* Ti₃AlC(100) grown on monoclinic Ga₂O₃(100): r2SCAN+rVV10 shortest distance across 2.11 Å, interface dipole 0.41 eV
* Pt(100) grown on SnSe(010) [Cmcm]: r2SCAN+rVV10 shortest distance across 2.51 Å, interface dipole 1.76 eV